Calculated properties

formula & system & method & bond order (Wiberg) of the In–Sb linkage to the departing fragment & intrinsic atomic orbital (IAO) charge on the In center [e] & IAO charge on the leaving Sb [e] \\
\hline
the third transition state in the aqueous oxidation of the In-Sb bond of In(OH)2(H2O)-SbH2 (a cluster model of InSb) by Br2 & 3 further explicit waters, etchant at 1 mol/L, multistep oxidation; at this point: In-Sb breaks & ωB97M-V/SMD//B3LYP-D4 & 0.16 & 1.62 & 0.71 \\